Computed values

BeZn2P2 (space group P42/nmc) was studied in r2SCAN meta-GGA, where its heat of formation equals -0.24 eV per atom.
Within r2SCAN+rVV10 with HSE06 band edges, I4/mmm Ca2ZnN2(001)/R-3m CaCN2(01-12) is found to have a valence-band edge of Ca2ZnN2 above that of CaCN2 of 1.76 eV and a conduction-band edge of Ca2ZnN2 above that of CaCN2 of -1.49 eV.
NiGe on AlAs(001) was studied in r2SCAN with HSE06 band edges (remark: this method failed a lab check: a barrier's change between two contacts on one III–V crystal; this method failed a lab check: a barrier's change between two nitrides or other such compounds on Si or Ge), where its φBn equals 0.834 eV and its φBp equals 1.16 eV.
Within r2SCAN+rVV10, Ru(0001) on top of YAlO3(100) (remark: this method failed a lab check: a work of adhesion's change between two substrates) is found to have a work of separation W_sep of 1.59 J/m2, a work of adhesion Wad (at most 2γ_metal) of 1.59 J/m2 and an equilibrium wetting angle θeq of 121 degrees.
R-3m Sb(0001) deposited on P3121 Te(10-10) was studied in r2SCAN+rVV10, where its minimum atom–atom distance between film and substrate equals 3.30 Å and its interface dipole potential step ΔV equals -0.0752 eV.
Within r2SCAN+rVV10 with HSE06 band edges, Fm-3m CdO(100)/F-43m AlP(100) is found to have a valence-band edge of CdO above that of AlP of -0.903 eV and a conduction-band edge of CdO above that of AlP of -2.29 eV.
Pm-3m TbHg(111) deposited on P63mc AlN(0001)A, coincidence cell 3 was studied in r2SCAN+rVV10 (remark: this method failed a lab check: work of separation), where its work of separation W_sep equals 3.35 J/m2.
Within r2SCAN+rVV10, monolayer PdSe2 on TaSe2 is found to have a Wad (unrelaxed) of 0.303 J/m2, a vertical distance between the monolayer and the surface of 3.10 Å, a contact work function of 5.60 eV and a VL shift on addition of the two-dimensional layer of -0.176 eV.
Within r2SCAN+rVV10, Fm-3m LiF(100) deposited on P21/m ZrSe3(001) is found to have a work of separation W_sep of 0.265 J/m2, a minimum atom–atom distance between film and substrate of 3.08 Å and an interface dipole potential step ΔV of 0.0872 eV.
monolayer BiOCl in contact with RuO2(110) was studied in r2SCAN+rVV10 with HSE06 band edges (remark: the sheet didn't stay whole; this method failed a lab check: a barrier's change between two contacts, against spectra), where its φBp equals 3.01 eV.
Ta2N3F (space group Amm2) was studied in r2SCAN meta-GGA, where its computed energy band gap equals 1.90 eV.
Within r2SCAN+rVV10, Pnnm CuSe2(101) on Fm-3m NaCl(100) is found to have a minimum atom–atom distance between film and substrate of 3.32 Å and an interface dipole potential step ΔV of 0.105 eV.